Calculated properties

monoclinic HfO2, manganese dopant on a hafnium site (MnHf), charge +1, spin 2, about C1 symmetry, nucleus: O with 1 Mn at 1.93 Å and 2 Hf at 2.14 to 2.24 Å, 1.93 Å from the atom with the most spin | DD-PBE0 on HSE06 geometries (remark: the ground state is unsure) | isotropic hyperfine interaction with the oxygen-17 nucleus -0.81 MHz | anisotropic ¹⁷O hyperfine coupling constant b (A∥ = a + 2b) 4.32 MHz | ¹⁷O quadrupolar coupling constant C_Q -5.14 MHz | Voronoi atomic spin population ρ 0.055 electrons
α-quartz SiO2 (P3221), As on Si's site next to P on Si's site, charge -1, spin 1/2, about C1 symmetry, nucleus: O with 1 Si at 1.58 Å and 1 As at 2.07 Å, 2.07 Å from the atom with the most spin | DD-PBE0 on HSE06 geometries (remark: this charge is never the stable one) | isotropic hyperfine interaction with the oxygen-17 nucleus -2.20 MHz | anisotropic ¹⁷O hyperfine coupling constant b (A∥ = a + 2b) -9.35 MHz | Voronoi atomic spin population ρ 0.052 electrons